Computed values

[a mean-field microkinetic model on r2SCAN+rVV10//rev-vdW-DF2 (worse than guessing on published processes)] thermal ALD of IrSi on Si-terminated IrSi(011) (axes b < a < c) from Ir(C2H4)2Cp, then Si2Cl6, then H2, doses: 10 Pa for 2 s then 100 Pa for 10 s then 100 Pa for 10 s, with 5 s purges (remark: this model missed its lab check; growth from the precursor alone may be false; the model has no sink for the precursor's carbon, so any that stays limits growth; no growth of IrSi; that may be false, as this functional puts deposition too far uphill; not yet steady): net per-cycle Si growth at 300 °C = 0.00 atoms/nm²
[a mean-field microkinetic model on RPBE//rev-vdW-DF2 (worse than guessing on published processes)] thermal ALD of ZrSi2 on Si-terminated ZrSi2(021) (axes c < a < b) from Zr(CH3O)(MeCp)2(CH3), then SiH3Cl, doses: 10 Pa for 2 s then 100 Pa for 10 s, with 5 s purges (remark: this model missed its lab check; the model has no sink for the precursor's carbon, so any that stays limits growth; no growth of ZrSi2, with solid SiC favoured; that may be false, as this functional puts deposition too far uphill): net per-cycle Si growth at 300 °C = 0.00 atoms/nm², net per-cycle Zr growth at 300 °C = 0.00 atoms/nm², net per-cycle Si growth at 400 °C = 0.00 atoms/nm², net per-cycle Zr growth at 400 °C = 0.00 atoms/nm²
[a mean-field microkinetic model on optB88-vdW//rev-vdW-DF2 (worse than guessing on published processes)] thermal ALD of WSi2 on Si-terminated tetragonal WSi2(112) from W((CH3)3CN)2(N(CH3)2)2, then SiH4, then H2, doses: 10 Pa for 2 s then 100 Pa for 10 s then 100 Pa for 10 s, with 5 s purges (remark: this model missed its lab check; growth from the precursor alone may be false; the model has no sink for the precursor's carbon, so any that stays limits growth; saturation is unsure, as dense layers rebuild the surface; no growth of WSi2, with solid Si3N4 favoured; that may be false, as this functional puts deposition too far uphill; not yet steady): net per-cycle Si growth at 300 °C = 0.015 atoms/nm²